crystal	space group	theory	remark	magnetic moment per atom [μB/atom]	observed
GdPPd	P63/mmc	r²SCAN	-	2.36	-
KLi5O3	P21/m	r2SCAN+rVV10	-	0.00	-
Al2As2BeI2	P-421m	HSE06+D3	-	0.00	-
AlRu2Th2	C2/c	BEEF-vdW	-	0.00	-
KMn2O4	C2/m	r2SCAN+U	-	1.00	-
rock-salt KBr	Fm-3m	r2SCAN+rVV10	-	0.00	-
Cu2Gd2In	P4/mbm	r²SCAN	-	3.05	-
CsCdP3O9	Pnma	r²SCAN	-	0.00	-
CsAgAu2S2	C2/m	r2SCAN+rVV10	-	0.00	-
CuGdSi	P-6m2	r²SCAN	-	2.47	CuGdSi (AlB2 type, P6/mmm): saturation moment per atom 2.3 μB
TlOCl	C2/m	r2SCAN+rVV10	-	0.00	-
Rh2Sb2Sr	I4/mmm	r2SCAN+rVV10	-	0.19	-
BaP	Fm-3m	r2SCAN+rVV10	-	0.49	-
Ac3In	Pm-3m	r2SCAN+rVV10	-	0.00	-
AlNi2Tb2	Immm	r²SCAN	4f moments left out	0.00	-
P2Pd2Sm	I4/mmm	r²SCAN	4f moments left out	0.00	-